Calculated properties

TASK run on C dangling bond (backed by three Si, a C adatom over a second-layer C) with added SH near the interface of SiO2 on the polar faces of 4H-SiC, 0.4 Å into the a-SiO2 from interface 1, (0001) Si face of 4H-SiC in contact with SiO2 (remark: one site in one model; a lower structure may be missing; the passivant also bonds to other atoms; the defect moves or rebonds away from this site; a nearby site is lower; a lower state of another sort isn't counted; its depth differs with its charge; the same calculation in HSE06 missed its lab check) finished: trap energy ET − EV for the +1/0 transition, with EV of 4H-SiC = 1.88 eV